{"compound": "FrGdMnSe3", "space_group": "Cmcm", "method": "r2SCAN+rVV10", "hole mass along the a-axis [m_0]": 3.3, "hole effective mass along the b axis [m_0]": 3.6, "hole eff. mass (c direction) [m_0]": 4.8}
{"compound": "triclinic C14H28CuN2O12S2", "space_group": "P-1", "method": "r2SCAN+rVV10", "effective hole mass m_h parallel to [1−10] [m_0]": 1.8, "effective mass of holes at 2° to the c-axis [m_0]": 22}
{"compound": "monoclinic K3PrSe6Tb2", "space_group": "C2/m", "method": "r2SCAN+rVV10", "hole mass along the a-axis [m_0]": 0.52, "hole effective mass along the b axis [m_0]": 0.52, "out-of-plane hole effective mass (⊥ ab) [m_0]": 2.8}
{"compound": "monoclinic F8Hg2Pu", "space_group": "C2", "method": "DFT-r2SCAN", "hole effective mass m_h* at 3° from [100] [m_0]": 3.2, "hole effective mass along the b axis [m_0]": 13, "hole effective mass m_h* at 3° from the (001) normal [m_0]": 17}
{"compound": "rhombohedral Ba3La3NbO18Ti4", "space_group": "R3m", "method": "DFT-r2SCAN", "m_h (∥ ab) [m_0]": 3.3, "hole eff. mass (c direction) [m_0]": 9.6}
{"compound": "monoclinic Ge2K3NaZn2", "space_group": "Pm", "method": "DFT-r2SCAN", "effective mass of holes at 16° to the c-axis [m_0]": 0.59, "hole effective mass along the b axis [m_0]": 1.0, "m_h* (16° from a*) [m_0]": 3.5}
{"compound": "enargite (AsCu3S4)", "method": "DFT-r2SCAN", "hole mass along the a-axis [m_0]": 0.64, "hole effective mass along the b axis [m_0]": 1.2, "hole eff. mass (c direction) [m_0]": 1.4}
{"compound": "Mg3Fe2O5", "space_group": "P-1", "method": "r2SCAN+U", "effective hole mass m_h parallel to [10−1] [m_0]": 4.8}
{"compound": "tetragonal cobalt(III) phosphate", "space_group": "I-4", "method": "r2SCAN+U", "m_h (∥ ab) [m_0]": 5.9, "hole eff. mass (c direction) [m_0]": 2.7}
{"compound": "monoclinic Br9C2Tb5", "space_group": "P21/c", "method": "r2SCAN+rVV10", "hole effective mass m_h* at 6° from the (001) normal [m_0]": 6.5, "hole effective mass along the b axis [m_0]": 19, "hole effective mass m_h* at 6° from [100] [m_0]": 31}
{"compound": "Rb3Tl3CdF8", "space_group": "R-3m", "method": "DFT-r2SCAN", "m_h (∥ ab) [m_0]": 12, "hole eff. mass (c direction) [m_0]": 20}
{"compound": "hexagonal C4H12ClP", "space_group": "P63mc", "method": "r2SCAN+rVV10", "m_h (∥ ab) [m_0]": 44, "hole eff. mass (c direction) [m_0]": 8.2}
{"compound": "hexagonal Rb3SeTe", "space_group": "P-6", "method": "r2SCAN+rVV10", "hole eff. mass (c direction) [m_0]": 0.71}
{"compound": "BeIn2Cl4", "space_group": "I-42m", "method": "r2SCAN+rVV10", "m_h (∥ ab) [m_0]": 2.8, "hole eff. mass (c direction) [m_0]": 0.029}
{"compound": "orthorhombic BeGdRbSe3", "space_group": "Cmcm", "method": "r2SCAN+rVV10", "hole mass along the a-axis [m_0]": 0.28, "hole effective mass along the b axis [m_0]": 3.9, "hole eff. mass (c direction) [m_0]": 8.0}
{"compound": "tetragonal HLaLiSb", "space_group": "P4/nmm", "method": "DFT-r2SCAN", "m_h (∥ ab) [m_0]": 0.50, "hole eff. mass (c direction) [m_0]": 0.19}
{"compound": "CsRbFeCl4", "space_group": "P-1", "method": "r2SCAN+U+rVV10", "hole mass along the a-axis [m_0]": 10}
{"compound": "monoclinic BaO2Sn", "space_group": "P21/c", "method": "DFT-r2SCAN", "m_h* (4° from a*) [m_0]": 0.52, "effective mass of holes at 4° to the c-axis [m_0]": 0.90, "hole effective mass along the b axis [m_0]": 3.4}
{"compound": "rhombohedral barium hexafluorohafnate", "space_group": "R-3m", "method": "DFT-r2SCAN", "m_h (∥ ab) [m_0]": 2.4, "hole eff. mass (c direction) [m_0]": 14}
{"compound": "monoclinic NaNpO3", "space_group": "Cc", "method": "DFT-r2SCAN", "hole eff. mass (21° from [101]) [m_0]": 3.3, "hole eff. mass (12° from [10−1]) [m_0]": 13, "hole effective mass along the b axis [m_0]": 16}
{"compound": "LiAgGeO3", "space_group": "Pnma", "method": "DFT-r2SCAN", "hole effective mass along the b axis [m_0]": 0.70, "hole eff. mass (c direction) [m_0]": 3.0, "hole mass along the a-axis [m_0]": 20}
{"compound": "La2AgCuO2Te2", "space_group": "P-4m2", "method": "DFT-r2SCAN", "m_h (∥ ab) [m_0]": 0.41, "hole eff. mass (c direction) [m_0]": 1.8}
{"compound": "monoclinic AlAs2BaLi", "space_group": "C2/m", "method": "DFT-r2SCAN", "hole effective mass along the b axis [m_0]": 0.25, "hole effective mass m_h* at 16° from the (001) normal [m_0]": 0.89, "hole effective mass m_h* at 16° from [100] [m_0]": 2.3}
{"compound": "perovskite CoInO3", "space_group": "Pnma", "method": "r2SCAN+U", "hole mass along the a-axis [m_0]": 2.5, "hole eff. mass (c direction) [m_0]": 2.5, "hole effective mass along the b axis [m_0]": 2.9}
{"compound": "trigonal As2BaCaLi2", "space_group": "P-3m1", "method": "DFT-r2SCAN", "m_h (∥ ab) [m_0]": 0.65, "hole eff. mass (c direction) [m_0]": 0.15}
{"compound": "Cs3NaIrO6", "space_group": "R-3c", "method": "DFT-r2SCAN", "hole eff. mass (c direction) [m_0]": 4.7}
{"compound": "monoclinic Ac2N6NpPu", "space_group": "P21/c", "method": "DFT-r2SCAN", "hole effective mass m_h* at 9° from [100] [m_0]": 2.5, "hole effective mass along the b axis [m_0]": 4.3, "hole effective mass m_h* at 9° from the (001) normal [m_0]": 8.6}
{"compound": "CaSn2F11", "space_group": "Ibam", "method": "DFT-r2SCAN", "hole eff. mass (c direction) [m_0]": 1.4, "hole effective mass along the b axis [m_0]": 4.8, "hole mass along the a-axis [m_0]": 22}
{"compound": "C6H10Cl4N2Pt", "space_group": "P21/c", "method": "r2SCAN+rVV10", "hole effective mass m_h* at 3° from [100] [m_0]": 2.9, "hole effective mass m_h* at 3° from the (001) normal [m_0]": 4.5, "hole effective mass along the b axis [m_0]": 6.6}
{"compound": "monoclinic FeLi4O12W3", "space_group": "P2", "method": "r2SCAN+U", "m_h* (20° from a*) [m_0]": 11, "effective mass of holes at 20° to the c-axis [m_0]": 23}
{"compound": "C18H24I2", "space_group": "P-1", "method": "r2SCAN+rVV10", "hole eff. mass (6° from [1−10]) [m_0]": 2.2, "hole effective mass m_h* at 10° from the (001) normal [m_0]": 5.5, "hole eff. mass (8° from [110]) [m_0]": 37}
{"compound": "Fe3O2F4", "space_group": "C2/m", "method": "r2SCAN+U", "hole eff. mass (c direction) [m_0]": 7.5}